Relaxed structures from a DFT study of P on Si's site next to a vacancy of Si in ZrSiO4 (I41/amd)

They can include metastable forms and reference structures, such as a clean host or a free molecule. Learned potentials proposed many of the starting structures, and made any amorphous part.

A periodic cell (O120PSi28Zr30, net moment 1 μB), relaxed in HSE06:
179
Lattice="-9.9233 3.3078 -8.9489 3.3078 9.9233 8.9489 9.9233 -3.3078 -8.9489" pbc="T T T"
O -0.028 1.222 -15.964
Si -0.002 0.012 -14.889
O 1.212 3.298 -14.493
O 1.244 0.01 -13.842
Zr 3.362 0.002 -13.443
Si -0.005 3.302 -13.426
O -3.313 2.129 -12.96
O 3.316 2.091 -13.003
O 0.009 2.078 -12.354
O 0.002 4.506 -12.337
Zr 0.154 -0.005 -11.93
P -3.313 3.29 -11.942
Si 3.32 3.309 -11.933
O 2.137 0.005 -11.514
O 4.549 -0.006 -11.507
O 2.064 6.621 -11.505
O -4.504 3.292 -10.987
O -2.124 3.291 -10.983
O 2.097 3.295 -10.862
O 4.53 3.321 -10.855
Zr -6.649 3.318 -10.455
Zr 0.03 3.316 -10.455
Si 3.354 -0.003 -10.426
Si 3.259 6.621 -10.423
O -0.019 1.201 -10.077
O 6.621 -1.22 -10.023
O 6.617 1.211 -10.019
O -0.006 5.4 -10.026
O 3.329 1.218 -9.369
O -3.318 5.394 -9.36
O 3.289 5.398 -9.369
O 3.288 7.838 -9.36
O -3.318 1.332 -9.248
Si -0.004 0.002 -8.972
Si 6.616 -0.005 -8.953
Zr 9.908 -3.296 -8.937
Zr -3.306 3.172 -8.858
Zr 3.323 3.308 -8.945
Si -0.004 6.616 -8.95
O -5.433 3.317 -8.581
O -1.179 3.309 -8.577
O -7.849 3.299 -8.529
O 1.233 3.292 -8.542
O 5.392 3.31 -8.515
O 1.236 -0.002 -7.924
O 5.402 0 -7.873
O 7.819 -0.009 -7.866
O -1.214 6.613 -7.873
O 1.216 6.608 -7.881
O 5.377 6.628 -7.921
Zr 3.293 -0.003 -7.452
Si -6.616 3.314 -7.474
Si 0.01 3.299 -7.473
Zr -3.309 6.592 -7.463
Si 6.607 3.306 -7.44
Zr 3.312 6.619 -7.448
O 3.314 2.089 -7.036
O 3.313 4.522 -7.037
O -3.296 4.551 -6.989
O 3.28 8.717 -7.01
O -3.294 2.107 -6.947
O 6.607 -2.101 -6.387
O 0.007 2.095 -6.388
O -6.595 4.526 -6.395
O 0.004 4.515 -6.399
O 6.602 4.519 -6.364
O 0 8.706 -6.421
O 6.604 2.092 -6.349
Zr 6.616 0.017 -6.004
Si 3.312 3.306 -5.965
Zr -6.614 6.618 -5.967
Zr -0.002 6.583 -5.974
Zr 6.652 6.626 -5.981
Si -3.284 3.333 -5.928
O 2.093 -0.002 -5.564
O 4.529 6.623 -5.561
O 4.537 0 -5.532
O 8.68 -0.009 -5.523
O -4.527 6.625 -5.539
O -2.086 6.622 -5.539
O 2.095 6.613 -5.548
O -4.502 3.343 -4.857
O -2.071 3.342 -4.853
O 2.098 3.313 -4.892
O 4.524 3.295 -4.886
O 8.68 3.266 -4.852
O -2.128 9.93 -4.801
O 2.125 9.934 -4.801
Zr -0.002 9.87 -4.582
Si 3.298 -0.003 -4.484
Zr 0.009 3.304 -4.464
Si -3.306 6.621 -4.472
Si 3.318 6.62 -4.482
Zr 6.606 3.359 -4.442
O 0.019 1.216 -4.051
O 0.006 5.4 -4.063
O -6.619 7.836 -4.051
O 0.002 7.823 -4.095
O 6.6 7.849 -4.052
O 6.609 1.168 -3.98
O 6.591 5.409 -4.045
O -3.304 1.213 -3.411
O 3.292 1.206 -3.401
O -3.308 5.415 -3.388
O 3.323 5.407 -3.406
O 9.911 5.403 -3.412
O 3.317 7.847 -3.417
O -3.31 7.851 -3.407
Zr -3.279 3.305 -2.975
Zr 3.302 3.314 -2.985
Zr 9.898 3.317 -2.977
Si 0.003 6.621 -2.985
Si 6.601 6.634 -2.98
Zr -3.464 9.918 -2.981
O -1.2 3.301 -2.552
O 1.224 3.306 -2.562
O 5.394 3.308 -2.562
O 7.811 3.317 -2.552
O -5.447 9.926 -2.563
O -0.645 9.911 -2.537
O 0.643 9.915 -2.538
O 1.214 -0.013 -1.907
O -1.229 6.625 -1.939
O 1.238 6.623 -1.948
O 5.389 6.636 -1.904
O 7.82 6.621 -1.914
Si 0.014 3.313 -1.475
Si 6.6 3.297 -1.468
Zr -3.281 6.607 -1.485
Zr 3.286 6.606 -1.49
Zr 9.917 6.616 -1.53
O 3.307 2.09 -1.078
O 3.314 4.518 -1.076
O 9.913 4.526 -1.071
O -3.297 8.73 -1.121
O 3.291 8.73 -1.127
O -3.29 11.127 -1.129
O 0.011 2.076 -0.419
O 0.009 4.507 -0.399
O 6.604 4.531 -0.412
O 6.631 8.705 -0.41
O 0.006 8.617 -0.294
Si 3.311 3.305 0
Zr 6.611 6.606 0.007
Zr -0.002 6.752 0.039
Si -3.308 9.93 -0.022
O -2.12 6.603 0.425
O 2.116 6.61 0.407
O 4.536 6.628 0.432
O 8.7 6.627 0.402
O 11.134 6.627 0.403
O 2.1 3.293 1.077
O 4.521 3.318 1.077
O -2.138 9.927 1.076
O 2.134 9.93 1.075
Zr -0.001 9.913 1.23
Zr 0.008 3.338 1.477
Si 3.309 6.616 1.492
Si 9.916 6.62 1.458
O 6.638 5.4 1.936
O 6.637 7.83 1.941
O -0.018 5.365 1.962
O -0.021 7.821 2.002
O 3.293 5.4 2.568
O 3.298 7.824 2.573
O -3.291 12.031 2.558
Si -0.03 6.591 3.011
Si 6.614 6.611 3.009
Zr 3.265 9.926 2.974
O -1.258 9.929 3.427
O 1.249 9.92 3.425
O 1.187 6.582 4.091
O 5.37 6.609 4.06
Si -0.004 9.925 4.433
Zr 3.25 6.619 4.458
O 3.316 8.696 4.901
O 6.597 8.698 5.538
Si 3.305 9.92 5.962
O 2.093 9.921 7.036

A periodic cell (O120PSi28Zr30, charge -3), relaxed in HSE06:
179
Lattice="-9.9233 3.3078 -8.9489 3.3078 9.9233 8.9489 9.9233 -3.3078 -8.9489" pbc="T T T"
O 0.013 1.228 -16.018
Si 0.008 0.012 -14.939
O 1.214 3.304 -14.501
O 1.241 0.01 -13.892
Zr 3.28 0.001 -13.406
Si -0.002 3.318 -13.43
O 3.315 2.098 -13.004
O -3.313 2.175 -12.921
O 0.007 4.53 -12.351
O 0.016 2.119 -12.349
P -3.312 3.328 -11.913
Si 3.32 3.308 -11.928
O 2.109 0.011 -11.529
O 4.534 -0.001 -11.491
O 2.079 6.614 -11.49
O -4.502 3.341 -10.956
O -2.123 3.341 -10.955
O 2.101 3.316 -10.855
O 4.526 3.297 -10.848
Zr -6.654 3.288 -10.452
Zr 0.031 3.292 -10.455
Si 3.298 0.005 -10.446
Si 3.316 6.613 -10.443
O 6.616 -1.218 -10.013
O 0.031 1.243 -10.013
O 6.608 1.215 -10.024
O 0 5.397 -10.028
O 3.304 1.219 -9.364
O -3.315 5.4 -9.359
O 3.313 5.397 -9.364
O 3.303 7.83 -9.372
O -3.308 1.344 -9.269
Si 0.012 0.006 -8.972
Si 6.609 0.006 -8.953
Zr -3.31 3.179 -8.856
Zr 3.322 3.308 -8.941
Si 0.002 6.607 -8.947
O -5.431 3.326 -8.565
O -1.186 3.328 -8.561
O -7.847 3.318 -8.534
O 1.236 3.32 -8.525
O 5.388 3.284 -8.499
O 1.232 0.008 -7.892
O 5.394 0.017 -7.881
O 7.821 0.01 -7.877
O -1.216 6.601 -7.883
O 1.224 6.597 -7.887
O 5.38 6.617 -7.891
Zr 3.288 -0.006 -7.463
Si -6.623 3.317 -7.467
Si 0.007 3.32 -7.465
Zr -3.304 6.596 -7.47
Zr 3.317 6.621 -7.458
Si 6.609 3.288 -7.432
O 3.324 8.713 -7.064
O -3.315 2.103 -6.951
O 3.307 2.09 -7.031
O -3.317 4.546 -6.984
O 3.319 4.52 -7.033
O 6.608 -2.048 -6.396
O 0 2.106 -6.389
O -6.605 4.534 -6.395
O -0.002 4.53 -6.388
O 6.607 4.51 -6.363
O 0 8.664 -6.415
O 6.61 2.082 -6.337
Zr 6.613 -0.044 -5.997
Si 3.312 3.306 -5.961
Zr -6.614 6.617 -5.967
Zr 0.001 6.647 -5.96
Zr 6.655 6.628 -5.984
Si -3.32 3.324 -5.923
O 2.088 0.009 -5.56
O 2.105 6.603 -5.555
O 4.535 6.61 -5.556
O 4.528 0.009 -5.539
O 8.689 0.002 -5.534
O -4.529 6.619 -5.547
O -2.096 6.61 -5.55
O -2.095 9.927 -4.968
O 2.093 9.934 -4.968
O -4.536 3.329 -4.852
O -2.095 3.329 -4.859
O 2.095 3.312 -4.894
O 4.527 3.295 -4.887
O 8.703 3.279 -4.857
Si 3.296 0.012 -4.483
Zr -0.007 3.314 -4.474
Zr 6.621 3.347 -4.451
Si -3.31 6.604 -4.476
Si 3.322 6.604 -4.481
O -6.618 7.827 -4.051
O 0.002 7.772 -4.051
O 6.604 7.834 -4.052
Zr -0.002 9.874 -4.118
O 0.011 1.226 -4.047
O 6.611 1.198 -3.958
O 0.004 5.373 -4.044
O 6.6 5.397 -4.04
O -3.31 1.211 -3.398
O 3.292 1.229 -3.41
O -3.315 5.389 -3.404
O 3.325 5.382 -3.415
O 9.918 5.404 -3.399
O -3.318 7.807 -3.402
O 3.323 7.806 -3.407
Si -0.01 0.005 -2.987
Zr -3.312 3.303 -2.974
Zr 3.301 3.314 -2.978
Zr 9.931 3.319 -2.976
Si 0.003 6.583 -2.955
Si 6.609 6.624 -2.979
Zr -3.188 9.917 -3.022
Zr 3.185 9.919 -3.022
O -1.325 9.921 -2.65
O 1.322 9.921 -2.65
O -1.214 3.304 -2.555
O 1.216 3.307 -2.562
O 5.402 3.306 -2.564
O 7.825 3.313 -2.556
O -5.418 9.919 -2.578
O 1.204 0.008 -1.907
O -1.23 6.572 -1.913
O 1.237 6.572 -1.918
O 5.4 6.612 -1.904
O 7.83 6.622 -1.911
Si 0.001 3.314 -1.483
Si 6.612 3.296 -1.477
Zr -3.284 6.63 -1.487
Zr 3.292 6.636 -1.486
Zr 9.917 6.616 -1.486
O 3.304 2.088 -1.08
O 3.318 4.518 -1.078
O 9.918 4.523 -1.063
O -3.344 8.687 -1.058
O 3.342 8.696 -1.064
O -3.343 11.16 -1.066
O -0.004 2.077 -0.434
O 0.006 4.501 -0.397
O 6.617 4.53 -0.429
O 6.616 8.713 -0.421
O -0.004 8.603 -0.319
Si 3.311 3.304 -0.005
Zr 6.617 6.614 0.001
Zr 13.21 6.618 0.005
Zr 0.002 6.742 0.045
Si -3.324 9.924 -0.023
O -2.115 6.587 0.441
O 2.114 6.603 0.425
O 4.534 6.608 0.427
O 8.708 6.625 0.432
O 11.127 6.624 0.433
O 2.099 3.3 1.069
O 4.522 3.311 1.07
O -2.14 9.926 1.075
O 2.136 9.93 1.075
Zr -0.002 9.912 1.167
Zr 0.004 3.334 1.47
Si 3.317 6.613 1.499
Si 9.917 6.616 1.54
O 6.597 5.393 1.881
O 6.594 7.832 1.887
O 0.003 5.37 1.967
O -0.001 7.825 1.999
O 3.303 5.393 2.568
O 3.312 7.828 2.57
O -3.304 12.027 2.555
Si 0.005 6.6 3.017
Si 6.604 6.608 2.96
Zr 3.262 9.924 2.971
O -1.263 9.92 3.446
O 1.254 9.928 3.444
O 5.375 6.608 4.011
O 1.22 6.595 4.096
Si -0.004 9.924 4.444
Zr 3.333 6.62 4.495
O 3.312 8.71 4.902
O 6.592 8.736 5.546
O 2.084 9.921 7.038

A periodic cell (O120PSi28Zr30, net moment 1 μB), relaxed in DD-r2SCAN (25.7% exact exchange):
179
Lattice="-9.8774 3.2925 -8.9279 3.2925 9.8774 8.9279 9.8774 -3.2925 -8.9279" pbc="T T T"
O -0.029 1.218 -15.924
Si -0.004 0.011 -14.858
O 1.206 3.282 -14.457
O 1.234 0.009 -13.814
Zr 3.341 0 -13.413
Si -0.007 3.286 -13.397
O 3.298 2.079 -12.97
O -3.299 2.116 -12.927
O 0.003 2.067 -12.332
O 0.001 4.486 -12.316
Zr 0.138 -0.006 -11.903
P -3.299 3.273 -11.917
Si 3.303 3.292 -11.907
O 2.118 0.003 -11.484
O 4.523 -0.008 -11.48
O 2.057 6.59 -11.477
O -4.484 3.278 -10.968
O -2.115 3.276 -10.964
O 2.085 3.278 -10.844
O 4.51 3.305 -10.838
Si 3.333 -0.005 -10.406
Zr -6.617 3.301 -10.432
Zr 0.027 3.3 -10.432
Si 3.249 6.59 -10.403
O 6.588 -1.217 -9.998
O -0.025 1.196 -10.049
O 6.582 1.205 -9.994
O -0.005 5.373 -10.001
O 3.312 1.211 -9.355
O 3.273 5.371 -9.356
O -3.303 5.363 -9.349
O 3.273 7.802 -9.346
O -3.304 1.325 -9.239
Zr 9.862 -3.282 -8.92
Si 6.583 -0.007 -8.936
Zr 3.305 3.292 -8.928
Si -0.004 6.584 -8.932
Zr -3.292 3.16 -8.844
O -5.408 3.303 -8.557
O -1.176 3.295 -8.554
O -7.815 3.283 -8.507
O 1.226 3.275 -8.52
O 5.365 3.294 -8.493
O 1.229 -0.003 -7.915
O 5.375 -0.002 -7.863
O 7.783 -0.01 -7.857
O -1.21 6.582 -7.864
O 1.21 6.578 -7.87
O 5.35 6.595 -7.912
Si -6.588 3.298 -7.458
Si 0.009 3.283 -7.458
Zr 3.276 -0.005 -7.439
Si 6.576 3.289 -7.426
Zr -3.295 6.56 -7.448
Zr 3.296 6.588 -7.434
O 3.298 2.076 -7.017
O -3.283 4.526 -6.972
O 3.296 4.501 -7.019
O 3.263 8.675 -6.992
O -3.281 2.091 -6.933
O 6.575 -2.091 -6.379
O 0.006 2.084 -6.381
O -6.569 4.505 -6.387
O 0.003 4.495 -6.392
O 6.57 4.497 -6.357
O -0.002 8.664 -6.412
O 6.572 2.08 -6.342
Zr 6.584 0.014 -5.993
Si 3.296 3.289 -5.954
Zr -6.585 6.586 -5.955
Zr -0.003 6.552 -5.963
Zr 6.619 6.593 -5.969
Si -3.272 3.312 -5.919
O 2.082 -0.005 -5.549
O 4.518 -0.002 -5.517
O 8.638 -0.01 -5.508
O -4.508 6.593 -5.524
O -2.077 6.589 -5.525
O 2.082 6.581 -5.533
O 4.507 6.591 -5.545
O -4.486 3.323 -4.855
O -2.063 3.323 -4.851
O 2.087 3.297 -4.889
O 4.503 3.278 -4.882
O 8.639 3.251 -4.85
O -2.115 9.883 -4.801
O 2.11 9.888 -4.801
Zr -0.003 9.826 -4.572
Si 3.283 -0.005 -4.475
Zr 0.007 3.288 -4.457
Si -3.292 6.589 -4.465
Si 3.301 6.588 -4.475
Zr 6.575 3.339 -4.436
O 0.004 5.374 -4.052
O 0.001 7.788 -4.083
O 0.019 1.21 -4.04
O 6.578 1.162 -3.968
O 6.558 5.381 -4.033
O -6.589 7.799 -4.038
O 6.566 7.812 -4.04
O -3.29 1.207 -3.411
O 3.276 1.2 -3.401
O -3.295 5.386 -3.389
O 3.308 5.379 -3.406
O 9.865 5.376 -3.412
O -3.292 7.813 -3.407
O 3.297 7.811 -3.417
Zr -3.268 3.288 -2.972
Zr 3.286 3.298 -2.981
Zr 9.854 3.301 -2.974
Si 0.001 6.59 -2.981
Si 6.569 6.601 -2.976
Zr -3.435 9.871 -2.974
O 1.218 3.291 -2.554
O 5.367 3.289 -2.554
O -5.415 9.879 -2.554
O -1.198 3.286 -2.544
O 7.776 3.298 -2.545
O -0.647 9.865 -2.527
O 0.638 9.869 -2.526
O 1.231 6.588 -1.951
O 1.21 -0.015 -1.91
O -1.225 6.591 -1.943
O 5.362 6.603 -1.907
O 7.784 6.588 -1.918
Si 0.011 3.299 -1.475
Si 6.57 3.278 -1.469
Zr -3.268 6.574 -1.484
Zr 3.27 6.574 -1.488
Zr 9.87 6.584 -1.529
O 3.29 2.078 -1.073
O 3.299 4.496 -1.071
O 9.867 4.505 -1.067
O -3.279 8.687 -1.115
O 3.271 8.686 -1.121
O -3.272 11.076 -1.122
O 0.009 2.067 -0.426
O 0.007 4.489 -0.407
O 6.572 4.506 -0.42
O 6.598 8.662 -0.418
O 0.005 8.576 -0.305
Si 3.295 3.288 -0.002
Zr 6.58 6.574 0.003
Zr -0.003 6.715 0.034
Si -3.291 9.882 -0.023
Si 3.284 9.878 -0.025
O -2.11 6.568 0.427
O 2.105 6.575 0.409
O 4.515 6.596 0.433
O 8.657 6.594 0.403
O 11.082 6.595 0.405
O 2.088 3.277 1.066
O 4.5 3.3 1.067
O -2.129 9.879 1.07
O 2.123 9.882 1.07
Zr -0.003 9.867 1.224
Zr 0.007 3.322 1.47
Si 3.294 6.584 1.486
Si 9.869 6.588 1.452
O 6.606 5.371 1.933
O 6.606 7.793 1.938
O -0.018 5.341 1.958
O -0.021 7.788 1.996
O -3.28 11.973 2.545
O 3.279 5.373 2.554
O 3.285 7.787 2.559
Si -0.029 6.563 3
Si 6.582 6.578 2.999
Zr 3.251 9.879 2.964
O -1.253 9.882 3.42
O 1.243 9.873 3.418
O 5.348 6.577 4.046
O 1.184 6.552 4.072
Zr 3.239 6.588 4.447
Si -0.005 9.877 4.42
O 3.302 8.654 4.892
O 6.57 8.655 5.517
Si 3.29 9.873 5.945
O 2.082 9.875 7.012

A periodic cell (O120PSi28Zr30, charge -3), relaxed in DD-r2SCAN (25.7% exact exchange):
179
Lattice="-9.8774 3.2925 -8.9279 3.2925 9.8774 8.9279 9.8774 -3.2925 -8.9279" pbc="T T T"
O 0.01 1.224 -15.975
Si 0.004 0.013 -14.903
O 1.209 3.29 -14.463
O 1.232 0.011 -13.864
Zr 3.264 0 -13.376
Si -0.001 3.303 -13.399
O 3.298 2.087 -12.969
O -3.298 2.167 -12.889
O 0.016 2.109 -12.325
O 0.007 4.512 -12.329
P -3.297 3.313 -11.886
Si 3.304 3.292 -11.901
O 2.095 0.011 -11.497
O 4.512 -0.001 -11.461
O 2.07 6.584 -11.459
O -4.482 3.328 -10.936
O -2.112 3.328 -10.936
O 2.09 3.302 -10.836
O 4.505 3.281 -10.829
Si 3.281 0.004 -10.422
Zr -6.622 3.273 -10.428
Zr 0.029 3.278 -10.431
Si 3.302 6.583 -10.419
O 6.585 -1.213 -9.986
O 0.033 1.239 -9.985
O 6.576 1.21 -9.996
O 0.001 5.371 -10.001
O 3.287 7.796 -9.355
O 3.288 1.213 -9.348
O -3.292 1.338 -9.258
O -3.299 5.371 -9.345
O 3.298 5.371 -9.349
Si 0.011 0.006 -8.951
Si 6.579 0.005 -8.932
Zr 3.306 3.293 -8.922
Si 0.002 6.576 -8.927
Zr -3.295 3.167 -8.841
O -7.813 3.304 -8.509
O -5.406 3.311 -8.541
O -1.181 3.314 -8.537
O 1.231 3.306 -8.501
O 5.362 3.267 -8.475
O 1.228 0.008 -7.88
O 5.368 0.015 -7.867
O 7.786 0.009 -7.864
O -1.212 6.57 -7.871
O 1.219 6.566 -7.874
O 5.354 6.586 -7.878
Si -6.594 3.302 -7.451
Zr -3.289 6.563 -7.453
Zr 3.273 -0.006 -7.446
Si 0.007 3.305 -7.448
Si 6.578 3.272 -7.416
Zr 3.301 6.591 -7.441
O 3.291 2.079 -7.011
O -3.303 4.522 -6.964
O 3.304 4.5 -7.012
O 3.306 8.672 -7.042
O -3.301 2.087 -6.935
O 6.577 -2.041 -6.381
O 0.001 2.095 -6.38
O -6.576 4.513 -6.386
O -0.003 4.51 -6.378
O 6.575 4.49 -6.355
O 0 8.623 -6.404
O 6.579 2.071 -6.328
Zr 6.582 -0.042 -5.982
Zr -6.584 6.587 -5.954
Zr 6.623 6.597 -5.972
Si -3.306 3.303 -5.912
Si 3.296 3.29 -5.948
Zr 0.001 6.615 -5.945
O 2.077 0.008 -5.543
O 4.509 0.009 -5.52
O 8.648 0.004 -5.516
O -4.51 6.587 -5.531
O -2.086 6.577 -5.533
O 2.094 6.571 -5.537
O 4.515 6.58 -5.539
O -2.081 9.88 -4.96
O 2.078 9.889 -4.959
O -2.085 3.31 -4.855
O 2.084 3.296 -4.888
O 4.507 3.279 -4.882
O 8.662 3.266 -4.853
O -4.517 3.31 -4.849
Si 3.28 0.011 -4.472
Zr -0.007 3.298 -4.466
Si -3.296 6.573 -4.467
Si 3.307 6.574 -4.471
Zr 6.59 3.33 -4.443
Zr -0.002 9.832 -4.112
O 0.011 1.221 -4.034
O 0.004 5.347 -4.031
O 6.57 5.371 -4.027
O 0.002 7.736 -4.04
O -6.587 7.792 -4.038
O 6.573 7.798 -4.038
O 6.58 1.195 -3.945
O -3.295 1.206 -3.396
O 3.277 1.224 -3.407
O -3.301 5.361 -3.403
O 3.31 5.356 -3.414
O 9.872 5.378 -3.398
O -3.304 7.77 -3.399
O 3.309 7.771 -3.405
Si -0.009 0.005 -2.98
Zr -3.298 3.286 -2.969
Zr 3.286 3.298 -2.972
Zr 9.886 3.304 -2.971
Si 6.579 6.592 -2.973
Zr -3.176 9.871 -3.013
Zr 3.172 9.874 -3.013
Si 0.003 6.553 -2.95
O 1.211 3.292 -2.552
O 5.376 3.289 -2.554
O -5.39 9.874 -2.567
O -1.319 9.88 -2.638
O 1.316 9.877 -2.638
O -1.211 3.288 -2.546
O 7.791 3.296 -2.547
O 1.199 0.009 -1.908
O -1.225 6.539 -1.916
O 1.233 6.539 -1.92
O 5.375 6.58 -1.905
O 7.795 6.59 -1.913
Si 0 3.299 -1.481
Si 6.582 3.279 -1.476
Zr -3.269 6.599 -1.484
Zr 3.278 6.605 -1.484
Zr 9.871 6.585 -1.484
O 3.289 2.078 -1.073
O 3.304 4.498 -1.071
O 9.873 4.504 -1.057
O -3.331 8.646 -1.051
O 3.33 8.655 -1.057
O -3.331 11.109 -1.058
O -0.005 2.068 -0.439
O 0.005 4.483 -0.403
O 6.587 4.507 -0.434
O 6.586 8.67 -0.426
O -0.005 8.563 -0.328
Si 3.296 3.289 -0.006
Zr 6.587 6.582 0.001
Zr 13.149 6.588 0.005
Zr 0.002 6.708 0.04
Si -3.309 9.878 -0.023
O -2.104 6.555 0.444
O 2.105 6.571 0.428
O 4.515 6.576 0.431
O 8.667 6.594 0.436
O 11.076 6.594 0.437
O 2.088 3.285 1.06
O 4.502 3.294 1.061
O -2.131 9.88 1.07
O 2.127 9.884 1.069
Zr -0.002 9.867 1.163
Zr 0.003 3.319 1.466
Si 3.302 6.581 1.494
Si 9.871 6.586 1.536
O 6.569 5.365 1.882
O 6.566 7.796 1.888
O 0.004 5.348 1.966
O 0 7.794 1.995
O -3.291 11.97 2.543
O 3.289 5.366 2.556
O 3.299 7.792 2.558
Si 0.006 6.574 3.007
Si 6.577 6.576 2.953
Zr 3.249 9.878 2.962
O -1.256 9.874 3.439
O 1.248 9.883 3.437
O 5.353 6.576 3.997
O 1.216 6.566 4.079
Si -0.004 9.878 4.432
Zr 3.318 6.589 4.483
O 3.297 8.669 4.894
O 6.56 8.694 5.528
O 2.074 9.875 7.016

A periodic cell (O120PSi28Zr30, net moment 1 μB), relaxed in r2SCAN:
179
Lattice="-9.9343 3.3114 -8.9818 3.3114 9.9343 8.9818 9.9343 -3.3114 -8.9818" pbc="T T T"
O -0.029 1.225 -16.022
Si -0.004 0.012 -14.948
O 1.214 3.3 -14.544
O 1.243 0.009 -13.899
Zr 3.36 0 -13.495
Si -0.006 3.305 -13.479
O -3.318 2.126 -13.004
O 3.317 2.09 -13.049
O 0.003 2.079 -12.405
O 0.001 4.513 -12.391
Zr 0.139 -0.006 -11.975
P -3.318 3.293 -11.987
Si 3.322 3.311 -11.98
O 2.13 0.003 -11.555
O 4.55 -0.008 -11.55
O 2.068 6.627 -11.547
O -4.511 3.297 -11.029
O -2.126 3.296 -11.025
O 2.096 3.297 -10.909
O 4.537 3.324 -10.903
Si 3.352 -0.005 -10.469
Zr -6.656 3.321 -10.496
Zr 0.028 3.319 -10.496
Si 3.267 6.628 -10.466
O 6.626 -1.225 -10.059
O -0.027 1.204 -10.111
O 6.62 1.212 -10.055
O -0.006 5.404 -10.062
O 3.33 1.22 -9.412
O -3.322 5.395 -9.404
O 3.293 5.401 -9.412
O 3.293 7.848 -9.403
O -3.324 1.327 -9.297
Zr 9.918 -3.301 -8.973
Si 6.621 -0.007 -8.99
Zr 3.325 3.311 -8.982
Si -0.004 6.623 -8.986
Zr -3.311 3.177 -8.899
O -7.861 3.301 -8.559
O -5.438 3.321 -8.609
O -1.184 3.313 -8.605
O 1.235 3.294 -8.572
O 5.395 3.313 -8.546
O 1.237 -0.003 -7.962
O 5.38 6.634 -7.959
O 5.404 -0.002 -7.911
O 7.828 -0.01 -7.903
O -1.218 6.62 -7.911
O 1.219 6.615 -7.918
Zr 3.295 -0.005 -7.484
Si -6.625 3.316 -7.504
Si 0.009 3.302 -7.503
Si 6.614 3.308 -7.471
Zr -3.313 6.597 -7.494
Zr 3.315 6.626 -7.479
O 3.317 2.088 -7.061
O 3.315 4.528 -7.062
O -3.299 2.103 -6.977
O -3.301 4.554 -7.015
O 3.282 8.724 -7.035
O 6.613 -2.102 -6.417
O 0.006 2.095 -6.419
O 6.61 2.091 -6.381
O -6.606 4.532 -6.425
O 0.003 4.522 -6.43
O 6.608 4.524 -6.395
O -0.001 8.712 -6.449
Zr 6.622 0.014 -6.028
Si -3.29 3.332 -5.956
Si 3.315 3.308 -5.991
Zr -6.623 6.624 -5.991
Zr -0.003 6.591 -5.999
Zr 6.657 6.632 -6.005
O 2.093 -0.004 -5.583
O 4.544 -0.001 -5.551
O -4.535 6.631 -5.557
O -2.087 6.627 -5.558
O 2.093 6.619 -5.566
O 4.534 6.629 -5.579
O 8.687 -0.01 -5.542
O -4.512 3.342 -4.885
O -2.074 3.342 -4.881
O 2.098 3.316 -4.918
O 4.53 3.296 -4.912
O 8.688 3.27 -4.879
O -2.129 9.94 -4.828
O 2.123 9.945 -4.828
Zr -0.003 9.883 -4.595
Si 3.301 -0.004 -4.503
Zr 0.007 3.307 -4.484
Zr 6.613 3.359 -4.462
Si -3.311 6.626 -4.492
Si 3.32 6.626 -4.502
O 0.018 1.218 -4.064
O 0.004 5.404 -4.076
O 6.597 5.412 -4.059
O -6.627 7.845 -4.063
O 0.001 7.833 -4.105
O 6.605 7.857 -4.066
O 6.616 1.17 -3.994
O -3.309 1.215 -3.432
O 3.294 1.209 -3.421
O -3.314 5.416 -3.409
O 3.327 5.409 -3.426
O 9.922 5.406 -3.433
O -3.311 7.858 -3.426
O 3.316 7.856 -3.436
Zr -3.286 3.306 -2.99
Zr 3.305 3.317 -2.999
Zr 9.91 3.32 -2.992
Si 0.001 6.627 -2.998
Si 6.607 6.639 -2.994
Zr -3.455 9.928 -2.993
O -1.206 3.304 -2.561
O 1.225 3.309 -2.57
O 5.397 3.309 -2.57
O 7.822 3.318 -2.561
O -5.446 9.936 -2.571
O -0.659 9.92 -2.538
O 0.65 9.924 -2.537
O -1.233 6.628 -1.952
O 1.239 6.626 -1.961
O 1.217 -0.015 -1.921
O 5.392 6.642 -1.919
O 7.83 6.626 -1.929
Si 0.011 3.317 -1.484
Si 6.607 3.297 -1.478
Zr -3.286 6.611 -1.493
Zr 3.288 6.612 -1.497
Zr 9.927 6.622 -1.537
O 3.309 2.089 -1.081
O 3.318 4.523 -1.078
O 9.924 4.532 -1.075
O -3.296 8.736 -1.122
O 3.288 8.736 -1.128
O -3.288 11.14 -1.13
O 0.009 2.076 -0.429
O 0.007 4.515 -0.409
O 6.61 4.535 -0.423
O 6.635 8.711 -0.421
O 0.005 8.629 -0.309
Si 3.313 3.307 -0.002
Zr 6.618 6.612 0.003
Zr -0.003 6.755 0.035
Si -3.311 9.939 -0.024
Si 3.303 9.935 -0.025
O -2.121 6.607 0.429
O 2.115 6.615 0.412
O 4.542 6.634 0.435
O 8.707 6.632 0.406
O 11.147 6.633 0.407
O 2.099 3.295 1.073
O 4.527 3.32 1.074
O -2.14 9.936 1.076
O 2.133 9.939 1.075
Zr -0.003 9.924 1.235
Zr 0.007 3.341 1.479
Si 3.312 6.622 1.495
Si 9.926 6.626 1.463
O 6.644 5.402 1.944
O 6.643 7.838 1.948
O -0.018 5.371 1.969
O -0.022 7.834 2.007
O 3.297 5.403 2.57
O 3.303 7.834 2.575
O -3.299 12.041 2.56
Si -0.029 6.6 3.017
Si 6.62 6.616 3.017
Zr 3.269 9.936 2.982
O -1.26 9.939 3.439
O 1.25 9.93 3.437
O 1.191 6.59 4.096
O 5.376 6.614 4.07
Si -0.005 9.934 4.447
Zr 3.257 6.625 4.473
O 3.319 8.703 4.921
O 6.608 8.705 5.552
Si 3.308 9.93 5.981
O 2.093 9.931 7.055
